Calculated properties

Crystal & Symmetry & Case & Theory & Result \\
\hline
Ba2 Fe1 O6 V1 & P4/mmm & - & DFT (PBE) & unit-cell edge length a 3.932 Å; c lattice constant 8.296 Å; ρ$_{calc}$ 6.181 g/cm3; mean nearest-neighbour distance 2.100 Å \\
TaSnPtS6 & P3m1 & -1% uniaxial strain along [1-100] & rev-vdW-DF2 & unit-cell edge length a 3.513 Å; c lattice constant 17.00 Å; ρ$_{calc}$ 6.242 g/cm3; mean nearest-neighbour distance 2.479 Å; minimum first-shell coordination distance d$_{min}$ of Pt 2.387 Å; maximum distance from Pt to its first-shell neighbors 2.394 Å \\
Cr1 Hf1 N3 Zr1 & P3m1 & - & r2SCAN meta-GGA & unit-cell edge length a 3.155 Å; c lattice constant 7.537 Å; ρ$_{calc}$ 9.296 g/cm3; mean nearest-neighbour distance 2.182 Å \\
ordered Hg$_{0.5}$Cd$_{0.5}$Se & P3m1 & pressurized to 2 GPa & DFT (PBE) & unit-cell edge length a 4.344 Å; c lattice constant 7.097 Å; ρ$_{calc}$ 6.741 g/cm3; mean nearest-neighbour distance 2.655 Å; minimum first-shell coordination distance d$_{min}$ of Cd 2.648 Å; maximum distance from Cd to its first-shell neighbors 2.653 Å \\
ordered Sn$_{0.5}$Si$_{0.5}$O$_2$ & Cmmm & (010) plane strained biaxially by +3% & DFT (PBE) & unit-cell edge length a 6.519 Å; length of lattice vector b 6.464 Å; c lattice constant 3.067 Å; ρ$_{calc}$ 5.417 g/cm3; mean nearest-neighbour distance 1.906 Å; minimum first-shell coordination distance d$_{min}$ of Si 1.841 Å \\
Na4LuCrO5 & Cmcm & - & PBE+U & unit-cell edge length a 10.44 Å; length of lattice vector b 5.585 Å; c lattice constant 10.53 Å \\
Si2GeSn & P3m1 & - & DFT (PBE) & unit-cell edge length a 4.117 Å; c lattice constant 6.800 Å; ρ$_{calc}$ 4.118 g/cm3; mean nearest-neighbour distance 2.488 Å; minimum first-shell coordination distance d$_{min}$ of Sn 2.565 Å; maximum distance from Sn to its first-shell neighbors 2.628 Å \\
C1 Ge2 O6 & C222 & - & DFT (PBE) & unit-cell edge length a 5.082 Å; length of lattice vector b 8.589 Å; c lattice constant 5.532 Å; ρ$_{calc}$ 3.484 g/cm3; mean nearest-neighbour distance 1.552 Å \\